Compound & Case & Theory & Remark & Shortest bond from adsorbate Br to surface Cu [Å] & Largest change in Br-H bond length on adsorption [Å] \\
\hline
HBr adsorbed on bare Cu(111) & coverage 1.14 per nm², intact & r²SCAN+rVV10 & at best metastable, as a reacted form is lower in r2SCAN+rVV10 & 2.83 & 0.014 \\